First-principles data

## amorphous HfO2 surface with an OH density of 6.7 nm⁻², MoO2Cl2 adsorbed on a full inhibitor layer of acetylacetone (enol) (bound by Hacac + OH* → C5H7O2* + H2O; 3.3 per nm²), less one molecule per cell,, 1.19 nm² surface unit cell
transition-state theory on rev-vdW-DF2//r2SCAN+rVV10 results
remark: not checked against measurements; one patch of a glass that a learned potential made; with estimated vibrations
activation energy for molecular desorption from the Arrhenius equation at 400 °C: 0.88 eV
log10 of the rate coefficient for molecular desorption in s⁻¹ at 250 °C: 9.5
log10 of the rate coefficient for molecular desorption in s⁻¹ at 400 °C: 11.4
log10 of the rate coefficient for molecular desorption in s⁻¹ at 550 °C: 12.5

## the gas-phase dissociative electron attachment e⁻ + MoOCl2 → MoOCl + Cl⁻
ωB97M-V//ωB97X-D3(BJ) results
remark: not checked against measurements
thermochemical threshold Eth(0 K): 0.82 eV

## rutile TiO2 codoped with 1 Sc_Ti and 1 P_Ti per 8 f.u., lowest-energy configuration found, relaxed at zero stress, space group Cm, ideal rutile axes a ≤ b, single domain, clamped, 0 K
DFT (LDA) results
remark: the same calculation in r2SCAN+rVV10 missed its lab check; the cell is polar, so this may be a frozen ferroelectric's response; undoped rutile TiO2 comes out much too soft
minimum eigenvalue of the total (electronic + ionic) dielectric tensor: 70.6
intermediate principal static dielectric constant: 96.3
largest principal component of the total (electronic + ionic) static dielectric tensor: 99.7

## the reaction BH* → B* + H* on Mo(110) precovered with 10.7 F per nm², 1.12 nm² cell
harmonic transition-state theory on optB88-vdW//rev-vdW-DF2 results
remark: the same calculation in rev-vdW-DF2 missed its lab check on clean surfaces' barriers; the layer has a lower arrangement that the search missed; the barrier may be too high, as the path starts above the reactants' lowest state
log10 of the reverse rate constant in s⁻¹ at 300 °C, per site at unit coverages: 8.7